First-principles data

| Formula | Symmetry | Case | Functional | Remark | Result |
|---|---|---|---|---|---|
| MgZn3Se4 | P-43m | B on Se's site, an ordered alloy | HSE06 hybrid DFT | - | no-phonon line energy for electron trapping by the defect in charge state 0 1.33 eV; Franck–Condon relaxation energy on electron trapping by the 0 charge state 0.56 eV; ⟨ħω⟩ (e⁻ capture, initial q = 0) 32 meV; S (Huang–Rhys, lower bound) for e⁻ capture at q = 0 17.6; classical electron capture barrier ΔE_b (initial charge 0) 0.26 eV; PL band maximum ħω_max for radiative capture of a CBM electron in charge state 0 0.77 eV |
| alpha-alumina | R3̄c | magnesium–yttrium defect pair (Mg_{Al}–Y_{Al}), charge -1, atom: O with 2 Al at 1.79 to 1.87 Å, 1 Mg at 1.97 Å and 1 Y at 2.23 Å, 2.0 Å from the defect | HSE06 ΔSCF on r2SCAN geometries | such values missed their lab check | O 1s BE shift vs. pristine crystal -1.27 eV |
| Pt atom inserted into amorphous Pd₈₀Si₂₀ | - | relaxed from the largest voids, mean over sites | r2SCAN meta-GGA | a learned potential made the glass | atoms-in-molecules (AIM) charge on Pt in its relaxed site -0.73 e; Bader volume of Pt at its equilibrium site 18.4 Å^3; m_Pt at the local minimum 0 μB; distance from Pt to its nearest neighbor at rest 2.35 Å |
| the reaction N2H4* → 2 NH2* on Ir(111) precovered with 2.9 CH2CHCH2 per nm² | - | 1.03 nm² cell | harmonic transition-state theory on r2SCAN+rVV10//rev-vdW-DF2 | the same calculation in rev-vdW-DF2 missed its lab check on clean surfaces' barriers; the layer rearranges into a higher form than its reference, and a lower one may exist; any barrier to entering the layer is left out | log10 of the unblocked reaction probability per gas-surface encounter at 300 °C (no blocking by the layer) 0.0 |